When orthorhombic InSrGe (space group Pnma) ([100] axis strained uniaxially by +2%) is calculated with DFT (PBEsol), the maximum first-shell Sr–neighbour separation r_max is 3.771 Å and the average transverse strain is -0.383 %.

When Sr2SbVO6 (space group Pm) (+1% uniaxial strain along [100]) is calculated with DFT (PBE), the maximum first-shell Sr–neighbour separation r_max is 2.808 Å and the average transverse strain is -0.370 %.